First-principles data

BaYMn2O5 (space group P4/nmm)
functional: r²SCAN+U
remark: In frozen waves, with the same functional and other k-points, the mode nearest to the one at 52 cm⁻¹ lies at 37, so that frequency is doubtful; In frozen waves, with the same functional and other k-points, the mode nearest to the one at 306 cm⁻¹ lies at 320, so that frequency is doubtful
percent a-axis strain at 1% volumetric strain: 0.21
percentage lattice strain Δc/c at 1% volume dilatation: 0.59

SrSnSiO5 (space group C2/c)
functional: r²SCAN
percent a-axis strain at 1% volumetric strain: 0.48
percent change in lattice parameter b per 1% change in volume: 0.18
percentage lattice strain Δc/c at 1% volume dilatation: 0.42

La2O2(CO3) (lanthanum dioxycarbonate) (space group C2/c)
functional: r²SCAN
percent a-axis strain at 1% volumetric strain: 0.42
percent change in lattice parameter b per 1% change in volume: 0.41
percentage lattice strain Δc/c at 1% volume dilatation: 0.19

brown phase BaNd2CuO5
functional: r²SCAN
percent a-axis strain at 1% volumetric strain: 0.35
percentage lattice strain Δc/c at 1% volume dilatation: 0.30